compound & space group & case & method & remark & result \\
\hline
Co2Pt & - & (110) surface slab, approximately 7 Å thick, {100} in cubic notation, with nickel replacing the outermost cobalt & r2SCAN meta-GGA & - & density of states within about 0.2 eV of the Fermi level 1.120 states/eV per atom; spin polarisation near the Fermi level -62.33 %; largest spin moment on one atom 2.101 μB \\
(11-20)-oriented Sr2Ca4La surface & P3m1, No. 156 & 7.8 Å thin film & DFT (PBEsol) & - & density of states within about 0.2 eV of the Fermi level 1.590 states/eV per atom \\
(001)-oriented VMo2 surface & C2/m, No. 12 & 4.4 Å thin film & r2SCAN+rVV10 & - & density of states within about 0.2 eV of the Fermi level 1.339 states/eV per atom \\
CaPdBi & F-43m, No. 216 & - & r2SCAN meta-GGA & - & density of states within about 0.2 eV of the Fermi level 0.688 states/eV per atom; mean Fermi velocity 4.935 10⁵ m/s \\
(11-20)-oriented FeIr2 surface & P-3m1, No. 164 & 6.7 Å thin film & HSE06 hybrid DFT & - & density of states within about 0.2 eV of the Fermi level 0.520 states/eV per atom; spin polarisation near the Fermi level -11.31 %; largest spin moment on one atom 3.638 μB \\
ZrIr2Si & - & (001) surface slab, with a thickness of about 10 Å, orientation given in the ordered crystal's own axes & DFT-LDA & - & density of states within about 0.2 eV of the Fermi level 0.648 states/eV per atom \\
Hf2ZrC2N & P-3m1 & (11-20) surface, 8.1 Å film & HSE06 hybrid DFT & - & density of states within about 0.2 eV of the Fermi level 0.162 states/eV per atom \\
(001)-oriented Mg5Ga2 surface & C2/c, No. 15 & 6.8 Å thin film & r2SCAN meta-GGA & - & density of states within about 0.2 eV of the Fermi level 0.348 states/eV per atom \\
(100)-oriented Nb3W4Mo4 surface & C2/m, No. 12 & 14.3 Å thin film & DFT (PBEsol) & - & density of states within about 0.2 eV of the Fermi level 0.607 states/eV per atom \\
(101)-oriented Ti4Pd4Au3 surface & I4/mmm, No. 139 & 9.9 Å thin film & DFT (PBEsol) & - & density of states within about 0.2 eV of the Fermi level 1.102 states/eV per atom \\
RuPdZnGa & F-43m & (110) surface, 6.4 Å film & r2SCAN+rVV10 & - & density of states within about 0.2 eV of the Fermi level 0.611 states/eV per atom \\
CaAgCuSi2 & - & (100) surface slab, t ≈ 8 Å, outermost Ag atoms replaced with Pd & r2SCAN meta-GGA & - & density of states within about 0.2 eV of the Fermi level 0.479 states/eV per atom \\
(110)-oriented La2Rh2Ga surface & Cmce, No. 64 & 5.1 Å thin film & HSE06 hybrid DFT & - & density of states within about 0.2 eV of the Fermi level 0.693 states/eV per atom \\
(110)-oriented Pt3PdNi4 surface & P4mm, No. 99 & 3.8 Å thin film & HSE06 hybrid DFT & doubtful: the cells may be in different spin or electronic states, so their differences needn't come from the stated change & density of states within about 0.2 eV of the Fermi level 0.364 states/eV per atom; spin polarisation near the Fermi level -14.68 %; largest spin moment on one atom 1.423 μB \\
(11-20)-oriented Zr2GaC surface & R-3m, No. 166 & 6.6 Å thin film & r2SCAN meta-GGA & - & density of states within about 0.2 eV of the Fermi level 0.698 states/eV per atom \\
ZrIn2Al & I4/mmm, No. 139 & - & HISS & - & density of states within about 0.2 eV of the Fermi level 0.263 states/eV per atom; mean Fermi velocity 8.278 10⁵ m/s \\
(001)-oriented Ag8Al surface & I4/mmm, No. 139 & 8.1 Å thin film & HSE06 hybrid DFT & doubtful: the k-mesh, or the interpolation on it, may be too coarse & density of states within about 0.2 eV of the Fermi level 0.285 states/eV per atom \\
(110)-oriented HfZr2Zn3 surface & P4/mmm, No. 123 & 11.6 Å thin film & mBEEF & - & density of states within about 0.2 eV of the Fermi level 0.787 states/eV per atom \\
(010)-oriented Ca3Pt2Au surface & Cmmm, No. 65 & 14.7 Å thin film & optPBE-vdW & - & density of states within about 0.2 eV of the Fermi level 0.336 states/eV per atom \\
(110)-oriented MgScPtAu surface & F-43m, No. 216 & 9.2 Å thin film & MS0 & - & density of states within about 0.2 eV of the Fermi level 0.607 states/eV per atom \\
CuO2 & R-3m, No. 166 & freestanding sheet, 2L & PBEsol+D3(BJ) & - & density of states within about 0.2 eV of the Fermi level 1.188 states/eV per atom \\
(100)-oriented Hf5C4N surface & C2/m, No. 12 & 9.4 Å thin film & r2SCAN+D3(BJ) & - & density of states within about 0.2 eV of the Fermi level 0.429 states/eV per atom \\
ordered Sn0.5Ge0.5 & P63/mmc, No. 194 & - & TM & - & density of states within about 0.2 eV of the Fermi level 0.033 states/eV per atom \\
(010)-oriented WTi2VC4 surface & C2/m, No. 12 & 7.5 Å thin film & HSEsol & - & density of states within about 0.2 eV of the Fermi level 0.277 states/eV per atom \\
(110)-oriented TaW2Mo4 surface & I4mm, No. 107 & 8.9 Å thin film & DFT (PBEsol) & doubtful & density of states within about 0.2 eV of the Fermi level 0.786 states/eV per atom \\
(110)-oriented La3Ir3Ga2 surface & Cmcm, No. 63 & 7.8 Å thin film & mBEEF & - & density of states within about 0.2 eV of the Fermi level 0.639 states/eV per atom \\
(010)-oriented NbCo surface & Pnma, No. 62 & 4.0 Å thin film & HSE06 hybrid DFT & - & density of states within about 0.2 eV of the Fermi level 0.629 states/eV per atom \\
Ti3Ir2CuGaAl2 & Amm2, No. 38 & - & HSE12s & - & density of states within about 0.2 eV of the Fermi level 0.312 states/eV per atom \\
Ir2Pt & - & (010) surface slab, ~12 Å thick & PBEsol+SOC & - & density of states within about 0.2 eV of the Fermi level 1.094 states/eV per atom \\
Nb4Pt & C2/m & (100) surface, 6.6 Å film & r2SCAN meta-GGA & - & density of states within about 0.2 eV of the Fermi level 1.401 states/eV per atom \\
TiNbV & P4/nmm & (110) surface, 6.7 Å film & HSE12s & - & density of states within about 0.2 eV of the Fermi level 0.946 states/eV per atom \\
L12 VRh3 & - & - & HSE06 hybrid DFT & - & density of states within about 0.2 eV of the Fermi level 0.397 states/eV per atom; mean Fermi velocity 6.332 10⁵ m/s \\